Calculated properties

formula & space group & case & theory & remark & result \\
\hline
La$_2$RhPdB$_2$N$_2$ & C2, monoclinic & - & BEEF-vdW & - & calculated band gap 0.00 eV \\
Co$_2$Cu$_7$ & P-31m, trigonal & - & PBEsol & - & elastic constant C13 106.2 GPa; elastic constant C33 316.7 GPa; elastic constant C44 57.38 GPa; largest spin moment on one atom 1.517 μB; Poisson's ratio (Hill average) 0.329; longitudinal speed of sound in a polycrystal 5.435 km/s \\
Fe$_5$PtCoNi$_3$ & P4mm, tetragonal & - & PBEsol & - & net magnetic moment 1.69 μB/atom \\
SrMgPt$_4$Sn$_2$ & R-3m, rhombohedral & +1.5% [0001] uniaxial strain, lateral dimensions fixed & r2SCAN & - & mean distance to the nearest neighbour 2.727 Å; shortest distance from Sr to its first shell of neighbours 3.337 Å; longest distance from Sr to its first shell of neighbours 3.869 Å \\
Li$_2$InNiF$_8$ & Cmmm, orthorhombic & 9 GPa & PBEsol & - & volume 10.0 Å³/atom \\
ZrSn2S4Se2 & Cm & +2.4% uniaxial strain along [010] & HSE06+D3 & - & longest distance from Se to its first shell of neighbours 2.792 Å; mean transverse strain -0.634 % \\
rocksalt cadmium oxide & - & under biaxial strain of +2% in the (110) plane & PET-MAD-S 1.6 (machine-learned potential) & - & energy relative to the unstrained cell 7.011 meV/atom; mean in-plane stress, positive in tension 4.274 GPa \\
Ca$_2$Ti$_2$SnO$_8$ & C2/m, monoclinic & under uniaxial strain of +3% in the [001] direction & r2SCAN & - & volume 13.0 Å³/atom \\
TiNi$_5$Cu$_{10}$ & Cmmm, orthorhombic & - & EAM (force field) & - & lowest optical phonon at the zone centre (negative if imaginary) 103.1 cm⁻¹ \\
Au$_3$Ni$_5$ & I-4m2, tetragonal & - & PBEsol & without LO-TO splitting & highest zone-center phonon frequency 246 cm-1 \\
SnZrO$_3$ & P4mm, tetragonal & - & WC & - & calculated smallest direct gap 2.084 eV \\
ZnHgSSe & P3m1, trigonal & - & TASK & - & hole mass (harmonic mean over directions) 0.333 m_e \\
ordered Cd$_{0.6}$Hg$_{0.4}$Se & Imm2, orthorhombic & - & SevenNet-0+D3(BJ) (machine-learned potential) & - & bulk modulus 49 GPa \\
InSiTe$_3$ & C2/m, monoclinic & - & LDA & - & volume 30.0 Å³/atom \\
BaPd$_2$Si$_2$ & P4/nmm, tetragonal & - & r2SCAN & - & density of states within about 0.2 eV of the Fermi level 0.466 states/eV per atom; shear modulus (Hill average) 25.87 GPa; Young's modulus (Hill average) 64.89 GPa; elastic constant C11 124.6 GPa; elastic constant C12 21.90 GPa; elastic constant C13 31.07 GPa \\
RuRhFe$_2$P$_4$ & Pm, monoclinic & - & r2SCAN & doubtful & density of states within about 0.2 eV of the Fermi level 0.237 states/eV per atom; spin polarisation near the Fermi level 19.38 % \\